{"formula": "bare (100) face of TiN", "case": "MoO2Cl2 adsorbed on a full inhibitor layer of 1,3-diisopropylimidazol-2-ylidene (bound by IiPr → C9H15N2* + ½ H2; 1.7 per nm²), less one molecule per cell,, 1.78 nm² surface unit cell, gas-phase pressure of 10 Pa", "xc": "transition-state theory on optB88-vdW//r²SCAN+rVV10", "remark": "not checked against measurements; its electronic state is in doubt; with estimated vibrations", "log10 of the equilibrium site occupancy (fraction of sites) by the intact molecule at 400 °C, neglecting reactions": 0.0}
{"formula": "bare tungsten(110)", "case": "HfI4 adsorbed on a full inhibitor layer of aniline (bound by aniline → C6H6N* + ½ H2; 2.7 per nm²), 1.48 nm² surface unit cell, gas-phase pressure of 10 Pa", "xc": "transition-state theory on r²SCAN+rVV10", "remark": "not checked against measurements; with estimated vibrations", "log10 of the equilibrium site occupancy (fraction of sites) by the intact molecule at 250 °C, neglecting reactions": -5.4}
{"formula": "bare platinum(111)", "case": "tetrakis(dimethylamido)hafnium adsorbed on a full inhibitor layer of butanal (bound by butanal → C4H7O* + ½ H2; 5.4 per nm²), 1.67 nm² surface unit cell, gas-phase pressure of 10 Pa", "xc": "transition-state theory on r²SCAN+rVV10", "remark": "not checked against measurements; the reference layer relaxed to a lower form; with estimated vibrations", "log10 of the equilibrium site occupancy (fraction of sites) by the intact molecule at 250 °C, neglecting reactions": -10.0}
{"formula": "bare ruthenium(0001)", "case": "H2O adsorbed on a full inhibitor layer of 1,3-dimethylimidazol-2-ylidene (bound by IMe → C5H7N2* + ½ H2; 3.8 per nm²), 1.57 nm² surface unit cell, gas-phase pressure of 10 Pa", "xc": "transition-state theory on optB88-vdW//r²SCAN+rVV10", "remark": "r2SCAN+rVV10 missed its lab check on layers' densities and losses; may be too slow, as its settled product isn't used", "log10 of the equilibrium site occupancy (fraction of sites) by the intact molecule at 250 °C, neglecting reactions": -6.7}
{"formula": "amorphous HfO2 surface with an OH density of 6.7 nm⁻²", "case": "H2O adsorbed on a full inhibitor layer of HCOOH (bound by HCOOH + OH* → CHO2* + H2O; 6.7 per nm²), 1.19 nm² surface unit cell, gas-phase pressure of 10 Pa", "xc": "transition-state theory on r²SCAN+rVV10", "remark": "this method missed its lab check on layers' densities and losses; one patch of a glass that a learned potential made", "log10 of the equilibrium site occupancy (fraction of sites) by the intact molecule at 250 °C, neglecting reactions": -5.4}
{"formula": "AlN(0001), with NH2 on three in four of the top Al atoms and NH3 on the rest, carrying the product of Ru(chd)(CO)3 → Ru(chd)(CO)2* + CO", "case": "H2 adsorbed, 1.00 nm² surface unit cell, gas-phase pressure of 10 Pa", "xc": "transition-state theory on optB88-vdW//r²SCAN+rVV10", "remark": "not checked against measurements; the polar slab has an unscreened field", "log10 of the equilibrium site occupancy (fraction of sites) by the intact molecule at 250 °C, neglecting reactions": -7.8}
{"formula": "bare copper(110)", "case": "HfCl4 adsorbed on a full inhibitor layer of (dimethylamino)trimethylsilane (bound by SiMe3(NMe2) → SiC5H14N* + ½ H2; 1.9 per nm²), 1.08 nm² surface unit cell, gas-phase pressure of 10 Pa", "xc": "transition-state theory on optB88-vdW//r²SCAN+rVV10", "remark": "not checked against measurements; with estimated vibrations", "log10 of the equilibrium site occupancy (fraction of sites) by the intact molecule at 250 °C, neglecting reactions": -4.3}
{"formula": "α-cristobalite SiO2(101) with 4.9 OCH3 per nm²", "case": "tricarbonyl(trimethylenemethane)ruthenium adsorbed, 1.63 nm² cell, gas at 10 Pa", "xc": "transition-state theory on rev-vdW-DF2//r²SCAN+rVV10", "remark": "not checked against measurements", "log10 of the equilibrium site occupancy (fraction of sites) by the intact molecule at 250 °C, neglecting reactions": -9.8}